HfTiSe4 [P21/m] by HSE06 => calculated bandgap energy 1.11 eV
Cu2AgTeS3Cl [Cm] by PET-OMat-S+D3(BJ) (machine-learned potential) => volume 20.7 Å3/atom